one-shot HSE06 on r²SCAN+rVV10 orbitals and geometries gives an isolated slab with 4 metal-atom layers built from bulk P42/nmc ZrO2 in the (001) orientation (indexed on a 3.6 × 3.6 × 5.2 Å cell, with 2 H2O taken up on each face per 26 Å² cell) (remark: not checked against measurements) an E(parent bulk) − E(monoclinic P21/c bulk) of 96.6 meV per cation.

HSE06 on r²SCAN+rVV10 geometries gives a free-standing (100) film of 6 cation layers cut from tetragonal (P42/nmc) HfO2 (indexed on a 3.6 × 3.6 × 5.2 Å cell, bare) (remark: not checked against measurements) an E(parent bulk) − E(monoclinic P21/c bulk) of 154.7 meV per cation.

PBEsol on r²SCAN+rVV10 geometries predicts that an antipolar Pbca Hf0.5Zr0.5O2 (210) slab in vacuum (3 cation layers) (indexed on a 10.0 × 5.2 × 5.1 Å cell, Hf and Zr in alternate planes, bare) (remark: not checked against measurements) has an E(parent bulk) − E(monoclinic P21/c bulk) of 41.1 meV per cation.